{"compound": "La3CuO6", "space_group": "Cmc21", "system": "V(O)⁰ center (site 2 of 4), 40-atom cell", "method": "revPBE0", "calculated energy separation between the highest filled and lowest empty states [eV]": 2.696, "net spin magnetisation per cell [Bohr magnetons]": 6, "largest on-site spin moment [Bohr magnetons]": 0.954}
{"compound": "Ta3Al", "space_group": "Cmcm", "method": "EAM (force field)", "remark": "doubtful: it relaxed to a cell whose proportions differ from the given one's by over 8%", "mean atomic volume [Å³/atom]": 18.3}